[mBEEF] hexagonal Ni3Au (space group P63/mmc) (remark: doubtful: the run may have ended in a false, metastable or unconverged electronic or spin state): electronic density of states near the Fermi level (within about 0.2 eV) = 0.728 states/eV per atom, spin polarisation of the electronic states near the Fermi level = -57.85 %, maximum local spin moment = 0.755 Bohr magnetons